Sr8Pd2P in C2/m by r2SCAN+rVV10 -> Sr-4d N(E_F) per eV per Sr atom 0.71, Pd-4d N(E_F) per eV per Pd atom 0.060, P-3p N(E_F) per eV per P atom 0.24
CaIn(BO3)2 in R-3 by DFT (r2SCAN) -> Ca-3d N(E_F) per eV per Ca atom 0.040, In-5s N(E_F) per eV per In atom 0.006, In-5p N(E_F) per eV per In atom 0.019, B-2p N(E_F) per eV per B atom 0.011, O-2p N(E_F) per eV per O atom 0.42
ZnGaCr4S8 in F-43m by DFT (r2SCAN) -> Zn-3d N(E_F) per eV per Zn atom 0.005, Ga-4s N(E_F) per eV per Ga atom 0.17, Ga-4p N(E_F) per eV per Ga atom 0.20, Cr-3d N(E_F) per eV per Cr atom 0.71, S-3p N(E_F) per eV per S atom 0.12
Y4CuSe3 in Cmmm by DFT (r2SCAN) -> Y-4d N(E_F) per eV per Y atom 0.93, Cu-3d N(E_F) per eV per Cu atom 0.081, Se-4p N(E_F) per eV per Se atom 0.10
Fe3Pt4Zn in Pmmm by DFT (r2SCAN) -> Fe-3d N(E_F) per eV per Fe atom 0.69, Pt-5d N(E_F) per eV per Pt atom 0.25, Zn-3d N(E_F) per eV per Zn atom 0.011
ScCoGa4 in Cmcm by DFT (r2SCAN) -> Sc-3d N(E_F) per eV per Sc atom 0.44, Co-3d N(E_F) per eV per Co atom 0.62, Ga-4s N(E_F) per eV per Ga atom 0.037, Ga-4p N(E_F) per eV per Ga atom 0.17
Ca2Ni4SiP3 in P4mm by DFT (r2SCAN) -> Ca-3d N(E_F) per eV per Ca atom 0.30, Ni-3d N(E_F) per eV per Ni atom 0.68, Si-3p N(E_F) per eV per Si atom 0.34, P-3p N(E_F) per eV per P atom 0.32
HoRhIn5 in P4/mmm by DFT (r2SCAN) -> Ho-5d N(E_F) per eV per Ho atom 0.39, Rh-4d N(E_F) per eV per Rh atom 0.33, In-5s N(E_F) per eV per In atom 0.044, In-5p N(E_F) per eV per In atom 0.20
Mg2Ag3In in C2/c by DFT (r2SCAN) -> Ag-4d N(E_F) per eV per Ag atom 0.033, In-5s N(E_F) per eV per In atom 0.092, In-5p N(E_F) per eV per In atom 0.35
δ-plutonium in Fm-3m by DFT (r2SCAN) -> Pu-6d N(E_F) per eV per Pu atom 0.40, Pu-5f N(E_F) per eV per Pu atom 1.79
CaIr3Si2 in Imma by DFT (r2SCAN) -> Ca-3d N(E_F) per eV per Ca atom 0.13, Ir-5d N(E_F) per eV per Ir atom 0.35, Si-3p N(E_F) per eV per Si atom 0.18
Sc5Sn4 in P63/mcm by DFT (r2SCAN) -> Sc-3d N(E_F) per eV per Sc atom 0.85, Sn-5s N(E_F) per eV per Sn atom 0.012, Sn-5p N(E_F) per eV per Sn atom 0.32
Ta8W2Ru in C2/m by DFT (r2SCAN) -> Ta-5d N(E_F) per eV per Ta atom 0.71, W-5d N(E_F) per eV per W atom 0.50, Ru-4d N(E_F) per eV per Ru atom 0.30
NiPdAuIn in F-43m by DFT (r2SCAN) -> Ni-3d N(E_F) per eV per Ni atom 0.79, Pd-4d N(E_F) per eV per Pd atom 0.26, Au-5d N(E_F) per eV per Au atom 0.10, In-5s N(E_F) per eV per In atom 0.060, In-5p N(E_F) per eV per In atom 0.40
CoCuSb2 in P-3m1 by DFT (r2SCAN) -> Co-3d N(E_F) per eV per Co atom 1.16, Cu-3d N(E_F) per eV per Cu atom 0.21, Sb-5s N(E_F) per eV per Sb atom 0.079, Sb-5p N(E_F) per eV per Sb atom 0.45
Ca2PtGe2 in P4/mbm by DFT (r2SCAN) -> Ca-3d N(E_F) per eV per Ca atom 0.24, Pt-5d N(E_F) per eV per Pt atom 0.18, Ge-4s N(E_F) per eV per Ge atom 0.030, Ge-4p N(E_F) per eV per Ge atom 0.17
CaAg2Ga in R-3m by DFT (r2SCAN) -> Ca-3d N(E_F) per eV per Ca atom 0.32, Ag-4d N(E_F) per eV per Ag atom 0.057, Ga-4s N(E_F) per eV per Ga atom 0.047, Ga-4p N(E_F) per eV per Ga atom 0.70
Ca5Ge4 in C2/m by DFT (r2SCAN) -> Ca-3d N(E_F) per eV per Ca atom 0.26, Ge-4s N(E_F) per eV per Ge atom 0.019, Ge-4p N(E_F) per eV per Ge atom 0.18
Ac3Ni2MnO9 in P-3m1 by r2SCAN+U -> Ni-3d N(E_F) per eV per Ni atom 0.11, Mn-3d N(E_F) per eV per Mn atom 0.075, Ac-6d N(E_F) per eV per Ac atom 0.001, Ac-5f N(E_F) per eV per Ac atom 0.001, O-2p N(E_F) per eV per O atom 0.077
HfNi2Zn in Fm-3m by DFT (r2SCAN) -> Hf-5d N(E_F) per eV per Hf atom 0.71, Ni-3d N(E_F) per eV per Ni atom 0.54, Zn-3d N(E_F) per eV per Zn atom 0.011
Ta2GaB in P63/mmc by DFT (r2SCAN) -> Ta-5d N(E_F) per eV per Ta atom 0.34, Ga-4s N(E_F) per eV per Ga atom 0.006, Ga-4p N(E_F) per eV per Ga atom 0.11, B-2p N(E_F) per eV per B atom 0.023
La2LuSi2 in P4/mbm by DFT (r2SCAN) -> La-5d N(E_F) per eV per La atom 0.87, La-4f N(E_F) per eV per La atom 0.083, Lu-5d N(E_F) per eV per Lu atom 1.06, Lu-4f N(E_F) per eV per Lu atom 0.001, Si-3p N(E_F) per eV per Si atom 0.21
Ba2AgZn4Ge3 in P-4m2 by DFT (r2SCAN) -> Ba-5d N(E_F) per eV per Ba atom 0.57, Ag-4d N(E_F) per eV per Ag atom 0.026, Zn-3d N(E_F) per eV per Zn atom 0.008, Ge-4s N(E_F) per eV per Ge atom 0.013, Ge-4p N(E_F) per eV per Ge atom 0.27
CrS2 in P-3m1 by r2SCAN+rVV10 -> Cr-3d N(E_F) per eV per Cr atom 0.63, S-3p N(E_F) per eV per S atom 0.44